Simulation summary

In3Al3N5Sb in No. 156 was studied in PBEsol, where its density of states within about 0.4 eV of the Fermi level equals 0.112 states/eV per atom.